Simulation summary

r²SCAN gives the (021) surface of BaVN2 in Cmce (ending in Ba over N, from the bulk band edges) an ionization potential of 2.25 eV.